Computed values

ScSb3Se2Te4, neutral Se-on-Sb antisite (site 1 of 3) in a sheet, 20-atom cell by PBE -> geometric thickness (center to center of the outermost atoms) 7.284 Å, average outward breathing displacement of the defect's nearest neighbours 0.153 Å, displacement d_max of the most displaced host atom 0.690 Å